{"compound": "Ti₇W₅", "space_group": "Cmmm, no. 65", "system": "-3% (001) biaxial strain", "method": "DFT (PBEsol)", "volume per atom [A^3/atom]": 15.5}